Computed values

cubic CZr by r2SCAN, fully quasi-harmonic → r2SCAN full-QHA average linear CTE at room temperature 6.0 ppm/K [experiment: linear thermal expansion coefficient = 6.66 10⁻⁶/K (273 to 1273 K)]
MgGa4N4 (R3m) by HSE06 → formation enthalpy -0.50 eV per atom
Bi2Li3Tb (P-3m1, No. 164) by PBEsol, Reuss's bound at 300 K → Reuss-averaged bulk modulus at room temperature (PBEsol) 39 GPa
AlF6Li3 (R3, No. 146) by r2SCAN, of the electrons alone, at long wavelengths → refractive index 1.397, linear birefringence 0.002 [experiment: AlF6Li3 (Pna21): refractive index = 1.3714]
TlPm2I2 (R-3m) by rev-vdW-DF2 → formation enthalpy -0.97 eV per atom
CdCl2N2Zn3 (Pc, No. 7) by r²SCAN → crystal density 4.57 g/cc, formation energy ΔE_cp relative to the most competing phases 37 meV atom⁻¹, cohesion energy 2.78 eV per atom
ScSn2 (I4_1/amd, No. 141) by r²SCAN → solar absorptance of a flat surface 35 %, Q_LSP (−ε′/ε″) at 633 nm 0.21, spectral reflectance at 633 nm 61 %, T_vis (daylight, 10 nm thick film) 21 %, reflectance contrast between polarisations at 633 nm 6 points, ratio of the second-largest to the largest principal plasma energy 1
GaK2Pb6 (P-3m1, No. 164) by PBEsol with the coupling to phonons → Sommerfeld coefficient 19.90 mJ/(mol K²)
AsBrO (C2, No. 5) by r2SCAN+D4 → crystal density 3.93 g/cc, formation energy ΔE_cp relative to the most competing phases 1 meV atom⁻¹
ordered Cs0.5Rb0.5Br3 (R-3m, No. 166) by r2SCAN with independent particles and HSE06's gap, at 589 nm → birefringence Δn at 589 nm for a photon energy below the direct gap 1.233, n at 589 nm (for ħω < direct E_g) 2.15
Ca2La3Ge3 (P63/mcm) by r2SCAN+rVV10 → average volume per atom 29.0 Å3/atom
NO4PW (P4mm, No. 99) by r²SCAN → formation enthalpy -1.89 eV per atom
AgLiPdSb (F-43m, No. 216) by r²SCAN → total magnetic moment per atom 0.00 μB per atom
Ho2MgO6Ti (P2_1/c, No. 14) by GGA-PBEsol → ε_∞ 5.16, lowest optical phonon frequency at Γ -89 cm^-1, frequency of the highest optical mode at the Γ point (LO–TO splitting included) 727 cm^-1
PdSnY (Pnma, No. 62) by r²SCAN → average volume per atom 22.1 Å3/atom
AlF7Hg3O (P3m1, No. 156) by r2SCAN+D4 → total magnetic moment per atom 0.00 μB per atom